{"formula": "Pb4Sn3Se7", "sg": "C2/m", "case": "point defect Sb_Pb (site 2 of 2), 1 out of 12", "xc": "BEEF-vdW", "computed gap between the highest occupied and lowest unoccupied levels [eV]": 0.000}
{"formula": "Sc4PdPt17Bi2", "sg": "I4mm", "xc": "HISS", "density of states N(E) averaged over approximately E_F ± 0.4 eV [states/eV per atom]": 0.379}
{"formula": "TiSn3NbS10", "sg": "P3m1", "xc": "LDA", "density of states N(E) averaged over approximately E_F ± 0.4 eV [states/eV per atom]": 0.234}
{"formula": "CsB3H8", "sg": "Cmcm", "case": "point defect V_H[0] (site 2 of 3), 72-atom cell, chemical potentials of the pure elements", "xc": "LDA", "remark": "doubtful: it includes the strain energy of another functional's geometry", "formation energy E_f [eV]": 1.8}
{"formula": "InGa2Te2Se", "sg": "Cm", "case": "sheet, 1 layer", "xc": "r2SCAN+D3(BJ)", "electron affinity (EA) [eV]": 3.6}
{"formula": "Sc6Sn2N", "sg": "Fm-3m", "xc": "PBEsol", "remark": "without LO-TO splitting", "highest Γ-point phonon frequency [cm-1]": 473}
{"formula": "Y3Au2Ga", "sg": "P4/mmm", "case": "point defect Sc_Y (next to 4 Au and 4 Ga), 1 out of 12", "xc": "r2SCAN", "density of states N(E) averaged over approximately E_F ± 0.4 eV [states/eV per atom]": 0.557}
{"formula": "1T'-WTe2", "sg": "P21/m", "case": "isolated sheet, layer number N = 1", "xc": "rVV10", "cleavage energy [J m⁻²]": 0.4}
{"formula": "CoCuIn2", "sg": "P6/mmm", "case": "point defect Cu_In[0] (next to 6 Co), 36-atom cell, chemical potentials of the pure elements", "xc": "r2SCAN", "formation energy E_f [eV]": 1.5}
{"formula": "Fe2CoNi3", "sg": "Cmmm", "case": "(010)-oriented surface, film thickness 10.4 Å", "xc": "PBEsol", "remark": "doubtful", "electron spin polarization in an energy window around E_F [%]": -68.41}
{"formula": "GaS", "sg": "R-3m", "case": "point defect Ir_Ga, 1 out of 14", "xc": "PBEsol", "total spin moment m_s of the cell [μB]": 2, "largest single-site spin moment (m_max) [μB]": 1.149}
{"formula": "Zr2VTe6", "sg": "C2/m", "xc": "rVV10", "remark": "without LO-TO splitting", "highest Γ-point phonon frequency [cm-1]": 211}
{"formula": "MnCu4In", "sg": "P63mc", "xc": "PBEsol", "magnetic moment per atom [μ_B/atom]": 0.7}
{"formula": "V5Se2S2", "sg": "C2/m", "xc": "r2SCAN+rVV10", "density of states N(E) averaged over approximately E_F ± 0.4 eV [states/eV per atom]": 0.645}
{"formula": "Hf3IrAl3Si2", "sg": "P31m", "case": "Sb substituting for Si, 1 in 6", "xc": "r2SCAN+rVV10+SOC", "density of states N(E) averaged over approximately E_F ± 0.4 eV [states/eV per atom]": 0.546}
{"formula": "HfOsP", "sg": "P31m", "case": "point defect Se_P (next to 6 Hf and 3 Os), 1 out of 9", "xc": "HSE06", "density of states N(E) averaged over approximately E_F ± 0.4 eV [states/eV per atom]": 0.319}